Computed values

[r2SCAN] amorphous indium-gallium oxide (1:1 In:Ga), O atom (bonded to 2 In and 1 Ga; 3.34 Å from the defect) at an O vacancy (charge 0; the missing O was bonded to 1 In and 2 Ga; nearest metals Ga at 1.4 Å, Ga at 1.6 Å, In at 2.6 Å, In at 3.8 Å and In at 3.9 Å) (remark: such values missed their lab check; a learned potential made the glass): ¹⁷O quadrupolar coupling constant C_Q = 3.66 MHz, ηQ = 0.36